Computed values

Formula & Case & Theory & Shortest interfacial C-Hf bond, adsorbate C to substrate Hf [angstrom] & Shortest interfacial Ga-O bond, adsorbate Ga to substrate O [angstrom] & Largest Ga-C bond length change upon adsorption [angstrom] & Largest C-H bond length change upon adsorption [angstrom] \\
\hline
GaEt3 adsorbed on hydroxylated monoclinic HfO2(-111), with 2.3 terminal OH and 2.3 bridging OH per nm² & coverage 0.76 per nm², intact & r2SCAN+rVV10 & 2.90 & 2.08 & 0.037 & 0.011 \\